Calculated properties

CHNC(CH3)NC* → CNC(CH3)NC* + H* on Ru(0001) was studied in harmonic transition-state theory on r2SCAN+rVV10//rev-vdW-DF2 (remark: the same calculation in rev-vdW-DF2 missed its lab check on barriers), where its log10(k_f/s⁻¹) at 200 °C equals 12.4, its log10(k_f/s⁻¹) at 300 °C equals 12.5, its log10(k_f/s⁻¹) at 400 °C equals 12.6 and its 300 °C reverse rate constant per site at unit coverages, log10(k/s⁻¹) equals 7.8.